Computed values

With r2SCAN, we obtain for K2AgCuO4 (No. 71) a bulk elastic modulus of 36 GPa. Calculations on Li2VO3Cl (No. 11) with r²SCAN+rVV10 yield a bulk elastic modulus of 40 GPa. Calculations on LaCoGeH (No. 129) with r2SCAN yield a bulk elastic modulus of 92 GPa. Calculations on Au2TiAl (Fm-3m) with r2SCAN yield a bulk elastic modulus of 156 GPa. With r2SCAN, we obtain for Sc3PtAu3Al2 (No. 38) (non-spin-polarized) a bulk elastic modulus of 121 GPa. Calculations on UMoB4 (No. 65) with r2SCAN yield a bulk elastic modulus of 231 GPa. Calculations on Re3B (C2/m) with r2SCAN yield a bulk elastic modulus of 382 GPa. In the lab, Re3B (Cmcm) shows a bulk modulus of 409 GPa (high-pressure X-ray diffraction). With r2SCAN, we obtain for ScRhBi (No. 216) a bulk elastic modulus of 109 GPa.